r2SCAN predicts that Mn₂CoGe (space group F4̄3m, cubic) (+0.75% uniaxial deformation along [001]) has a crystallographic density Dx of 7.610 g/cm³, an average nearest-neighbour interatomic distance of 2.577 Å, a shortest bond length from Mn to its first coordination sphere of 2.577 Å, a longest Mn–neighbour distance in the first coordination sphere of 2.577 Å and a mean lateral strain ε_lat of -0.371 %.
r2SCAN gives Y₂ZrAs₃ (space group I4/mmm, tetragonal) a crystallographic density Dx of 5.939 g/cm³, an average nearest-neighbour interatomic distance of 2.799 Å, a unit-cell parameter a of 4.027 Å, a c of 17.03 Å and a mean As-site bond distance (CN = 6) of 2.845 Å.
PBEsol gives Pb₇S₅Se₂ (space group R3m, rhombohedral) a crystallographic density Dx of 7.433 g/cm³, an average nearest-neighbour interatomic distance of 2.751 Å, a unit-cell parameter a of 5.016 Å, a c of 54.41 Å and a mean Pb-site bond distance (CN = 4) of 2.863 Å.
r2SCAN predicts that BaRhCoP₂ (space group I4̄m2, tetragonal) has a crystallographic density Dx of 6.386 g/cm³, an average nearest-neighbour interatomic distance of 2.493 Å, a unit-cell parameter a of 3.839 Å, a c of 12.74 Å and a mean Ba-site bond distance (CN = 16) of 3.532 Å.
r2SCAN predicts that MnAl₂Pd₉ (space group P3̄m1, trigonal) has a crystallographic density Dx of 10.09 g/cm³, an average nearest-neighbour interatomic distance of 2.716 Å, a unit-cell parameter a of 5.492 Å, a c of 6.720 Å, an avg. distance from Mn to its 12 NNs of 2.756 Å and an avg. distance from Al to its 12 NNs of 2.740 Å.
r2SCAN gives Ag₄SnIn (space group P4/mmm, tetragonal) a crystallographic density Dx of 9.417 g/cm³, an average nearest-neighbour interatomic distance of 2.917 Å, a unit-cell parameter a of 3.631 Å, a c of 8.891 Å and a mean In-site bond distance (CN = 10) of 2.963 Å.
In experiments on PNO2H6 (Cmme), the density is 1.634 g/cm³ (298 K). rVV10 predicts that PNO2H6 (space group C2/m) has a crystallographic density Dx of 1.567 g/cm³, an average nearest-neighbour interatomic distance of 1.413 Å, a unit-cell parameter a of 7.490 Å, a unit-cell edge length b of 5.294 Å, a c of 4.540 Å and an angle between the a and c axes of the conventional cell of 102.1 °.
r2SCAN predicts that Ra₂MgF₆ (space group I4/mmm, tetragonal) has a crystallographic density Dx of 6.912 g/cm³, an average nearest-neighbour interatomic distance of 2.285 Å, a unit-cell parameter a of 4.109 Å, a c of 16.80 Å and a mean Ra-site bond distance (CN = 12) of 2.954 Å.
r2SCAN predicts that Zr₄PdZn (space group P4/mmm, tetragonal) has a crystallographic density Dx of 7.378 g/cm³, an average nearest-neighbour interatomic distance of 2.906 Å, a unit-cell parameter a of 3.317 Å, a c of 10.98 Å and a mean Zn-site bond distance (CN = 8) of 2.906 Å.
r2SCAN gives MgCd₆O₇ (space group Imm2, orthorhombic) a crystallographic density Dx of 6.176 g/cm³, an average nearest-neighbour interatomic distance of 2.127 Å, a unit-cell parameter a of 3.507 Å, a unit-cell edge length b of 24.94 Å, a c of 4.983 Å and an avg. distance from Cd to its 4 NNs of 2.194 Å.
r2SCAN predicts that ordered ZrSiSe₀.₅S₀.₅ (space group P4mm, tetragonal) has a crystallographic density Dx of 5.340 g/cm³, an average nearest-neighbour interatomic distance of 2.641 Å, an avg. distance from S to its 5 NNs of 2.809 Å and an avg. distance from Se to its 5 NNs of 2.830 Å.
r2SCAN predicts that VAu₃ (space group I4/mmm, tetragonal) (remark: not the ground state) has a crystallographic density Dx of 15.73 g/cm³, an average nearest-neighbour interatomic distance of 2.864 Å, a unit-cell parameter a of 4.133 Å, a c of 7.931 Å and a mean Au-site bond distance (CN = 12) of 2.883 Å.